Calculated properties

Formula & Case & Functional & Remark & Hf-177 isotropic HFCC [MHz] & ¹⁷⁷Hf dipolar HFC A_dip (A∥ = A_iso + 2A_dip) [MHz] \\
\hline
m-hafnia & point defect Ti_Hf, charge -2, spin 1, about C1 symmetry, nucleus: Hf with 7 O at 1.97 to 2.29 Å, 3.92 Å from the atom with the most spin & DD-PBE0 on HSE06 geometries & hardly checked against measurements for such a metal; the isotropic part lacks core polarization & 2.20 & -0.15 \\